Computed values

Rh substituting for Sn in L12 Ni3Sn (space group Pm-3m) (1 in 8) was studied in PET-OMat-S (machine-learned potential), where its energy of substitution equals 1.3 eV.
An arsenic atom occupying an oxygen lattice site (As_O) in cubic barium zirconium tin oxide (Ba2ZrSnO6) (space group Fm-3m) (1 in 24) was studied in GGA-PBEsol, where its energy of substitution equals 8.3 eV.